First-principles data

(110)-oriented InNiSb surface in F-43m, cubic, 10.9 Å thick film; r2SCAN; DOS within ~0.2 eV of EF: 0.347 states/eV per atom
Ti3Ga in Pmmn, orthorhombic; r²SCAN+rVV10+SOC; DOS within ~0.2 eV of EF: 0.760 states/eV per atom
(001)-oriented MoNi2 surface in I4/mmm, tetragonal, 5.4 Å thick film; r²SCAN+rVV10; DOS within ~0.2 eV of EF: 0.930 states/eV per atom
UPt3 in P63/mmc, hexagonal; optB86b-vdW+SOC; DOS within ~0.2 eV of EF: 1.755 states/eV per atom; largest on-site spin moment: 0.872 μ_B; maximum absolute local orbital moment: 1.315 μ_B; vs measured: ordered moment = 0.02 μB (single crystal, for U, approximate, neutron diffraction)
TiVSn in I4/mmm, tetragonal; HSE06; DOS within ~0.2 eV of EF: 0.489 states/eV per atom
Y3Ir in Pnma, (010) surface, 9.2 Å film; r²SCAN+SOC; DOS within ~0.2 eV of EF: 1.246 states/eV per atom
HfTaSe2Te2 in P2/m, sheet, 1 layer; HSEsol; DOS within ~0.2 eV of EF: 0.375 states/eV per atom
(010)-oriented MoPd2Si3 surface in Pmc21, orthorhombic, 18.3 Å thick film; PBEsol; DOS within ~0.2 eV of EF: 0.375 states/eV per atom
Y3PdZn3Si2 in P-62m, (10-10) surface, 17.6 Å film; r2SCAN; DOS within ~0.2 eV of EF: 0.421 states/eV per atom
(010)-oriented FeIr5 surface in Cm, monoclinic, 4.1 Å thick film; HSE12s; DOS within ~0.2 eV of EF: 0.485 states/eV per atom; degree of spin polarisation around EF: -3.66 %; largest on-site spin moment: 3.903 μ_B
WIr in P4/mmm, (110) surface, 11.7 Å film; PBEsol; DOS within ~0.2 eV of EF: 0.724 states/eV per atom
(111)-oriented YbTl3 surface in Pm-3m, cubic, 5.4 Å thick film; HSEsol (remark: doubtful); DOS within ~0.2 eV of EF: 0.392 states/eV per atom
(110)-oriented Ge3Se4 surface in C2/m, monoclinic, 10.7 Å thick film; PBEsol; DOS within ~0.2 eV of EF: 0.227 states/eV per atom
(110)-oriented Ca5Zn4Ge surface in P4/mmm, tetragonal, 5.1 Å thick film; r2SCAN; DOS within ~0.2 eV of EF: 0.539 states/eV per atom
(10-10)-oriented ordered HfAs0.5P0.5 surface in R-3m, rhombohedral, 4.3 Å thick film; r2SCAN; DOS within ~0.2 eV of EF: 0.557 states/eV per atom
Ta4Mo in R-3m, rhombohedral; PBEsol; DOS within ~0.2 eV of EF: 1.062 states/eV per atom
BaZnGe, (11-20) thin film, t ≈ 9 Å, outermost Ba atoms replaced with La; r2SCAN; DOS within ~0.2 eV of EF: 0.679 states/eV per atom
(001)-oriented PtCu4 surface in I4/m, tetragonal, 7.4 Å thick film; PBEsol; DOS within ~0.2 eV of EF: 0.354 states/eV per atom
TaNb2Si2 in P4/mbm, tetragonal; HSE06; DOS within ~0.2 eV of EF: 0.469 states/eV per atom
(110)-oriented TaMo8 surface in I4/mmm, tetragonal, 13.3 Å thick film; HSE06; DOS within ~0.2 eV of EF: 0.527 states/eV per atom
Sc2PtSn, (110) film, about 9 Å thick (on the ordered crystal's own axes), with Hf for the outermost Sc; MS-B86bl; DOS within ~0.2 eV of EF: 0.928 states/eV per atom
(10-10)-oriented NbV5 surface in P-3m1, trigonal, 14.8 Å thick film; AM05; DOS within ~0.2 eV of EF: 1.604 states/eV per atom
(11-20)-oriented RuRh2 surface in P-3m1, trigonal, 6.7 Å thick film; PBEsol; DOS within ~0.2 eV of EF: 1.532 states/eV per atom
(10-10)-oriented MnCoGe surface in P63/mmc, hexagonal, 7.0 Å thick film; HSE06; DOS within ~0.2 eV of EF: 0.422 states/eV per atom; degree of spin polarisation around EF: -12.09 %; largest on-site spin moment: 3.831 μ_B